LiO (space group P-6m2, hexagonal), neutral missing Li atom (site 1 of 2), supercell of 48 atoms, under oxygen-rich conditions | DFT (PBEsol) | formation energy E$_f$: 0.4 eV
V$_5$Ge (space group Cmmm, orthorhombic) | DFT (PBEsol) | density of states N(E) averaged over approximately E$_F$ ± 0.2 eV: 0.911 states/eV per atom | arithmetic mean of the Voigt and Reuss shear moduli: 69.33 GPa | polycrystalline Young's modulus (Hill): 186.2 GPa | polycrystalline Poisson's ratio ν (Hill average): 0.343 | polycrystalline longitudinal sound velocity: 6.463 km s⁻¹ | polycrystalline shear wave velocity: 3.159 km s⁻¹
HfTa$_2$NbC$_4$(11-20) surface (space group R3m, rhombohedral), film 4.8 angstroms in thickness | DFT (PBEsol) | density of states N(E) averaged over approximately E$_F$ ± 0.2 eV: 0.647 states/eV per atom
Hf$_3$Ru$_2$Pd(110) surface (space group P4/mmm, tetragonal), film 9.0 angstroms in thickness | DFT (PBEsol) | electron work function: 4.3 eV
Ti$_7$Nb$_3$(110) surface (space group C2/m, monoclinic), film 13.0 angstroms in thickness | PET-OMat-S (machine-learned potential) | E$_{surf}$: 1.7 J/m^2
Cs$_2$BaCd$_2$O$_4$ (space group C2/m, monoclinic) | HSE06 hybrid DFT | lattice constant a: 13.73 Å | lattice parameter b: 3.983 Å | unit-cell parameter c: 9.933 Å | theoretical density: 5.609 g/cm³ | mean NN distance: 2.390 Å | angle β between the conventional lattice vectors a and c: 131.0 °
La$_2$Pd$_2$ZnSn (space group Pmc2$_1$, orthorhombic) | HSE06 hybrid DFT | enthalpy of formation: -0.9 eV/atom
RuPtAl$_2$ (space group P4/mmm, tetragonal) | optPBE-vdW | density of states N(E) averaged over approximately E$_F$ ± 0.4 eV: 0.199 states/eV per atom